1. a-InGaZnO4 obtained at a quenching rate of 270 K ps⁻¹, O atom (bonded to 3 Ga at 1.84 to 1.96 Å), defect-free, quenched sample 3: HSE06 on r2SCAN geometries (remark: such values missed their lab check; a learned potential made the glass) ¹⁷O quadrupole coupling C_Q (eQV_zz/h) 6.79 MHz